Computed values

crystal & space group & system & method & work function φ [eV] \\
\hline
(110)-oriented YbCu$_4$Cd surface & F-43m, no. 216 & terminated by a half-occupied layer of Cu over YbCu$_2$Cd & r2SCAN & 4.07 \\
LiGaGe & P63mc & (0001) surface, ending in Ga over Ge & r2SCAN & 3.47 \\
(100)-oriented full-Heusler Fe$_2$VSi surface & - & terminated by a half-occupied layer of VSi over 2 Fe & r2SCAN & 4.09 \\
(02-21)-oriented rhombohedral Mn$_5$Al$_8$ surface & - & terminated by Mn over 2 Al (out of 3 Al), Mn and 2 Al & r2SCAN & 4.19 \\
(10-10)-oriented Ba$_4$Nb$_3$O$_{12}$ surface & P6$_3$mc, no. 186 & terminated by a half-occupied layer of O over Ba$_2$Nb$_2$O$_2$ & r2SCAN & 6.00 \\
Ti15TaO32 & P-4m2 & (001) surface, ending in 4 O over 4 Ti, 4 O, 4 O and Ti3Ta & r2SCAN+U & 3.66 \\
Ti2Se & Pnnm & (010) surface, ending in Ti over TiSe & r2SCAN & 3.93 \\
AgCr2Te4 & Fd-3m & (111) surface, ending in Ag over 3 Te & r2SCAN+rVV10 & 5.60 \\
Cu2Ge2Sm & I4/mmm & (103) surface, Cu termination above Ge & r2SCAN & 4.07 \\
(10-110)-oriented HgSbAs surface & R3m, no. 160 & terminated by Sb over As & r2SCAN+rVV10 & 4.47 \\
TaCoP & Pnma & (001) surface, ending in Ta over P & r2SCAN & 4.17 \\
Cu$_3$Si (tricopper silicide) & Pmmn, no. 59 & (010) surface plane, terminated by a half-occupied layer of CuSi over 2 Cu & r2SCAN & 4.58 \\
(100)-oriented Sr$_2$PdAuIn$_4$ surface & Amm2, no. 38 & terminated by In over In and SrPd & r2SCAN & 4.12 \\
(110)-oriented Hf$_2$Al surface & I4/mcm, no. 140 & terminated by 2 Hf over Hf & r2SCAN & 3.55 \\
(0001)-oriented Ca$_2$PdAl$_3$ surface & P6$_3$/mmc, no. 194 & terminated by a half-occupied layer of Pd over Ca & r2SCAN & 2.21 \\
(010)-oriented Rh$_2$Al$_9$ surface & P2$_1$/c, no. 14 & terminated by Al over Al & r2SCAN & 4.33 \\